DFT results

We ran r2SCAN+rVV10 on an orthorhombic (Pca2_1) HfO2(111) ferroelectric capacitor with Ru(0001) electrodes at zero bias (6 cation planes thick, hcp Ru strained to fit the film, abrupt single-domain model, polarization counted from cubic fluorite, with 1/2 O removed and 1/2 N added for each outermost cation at its top interface, polarized toward the top interface) (remark: not checked against measurements; includes any change in the interface's reconstruction) and found that its energy change from the stoichiometric interface (relative to O2 and N2 at 0 K, uncorrected) is 2.02 eV per O replaced.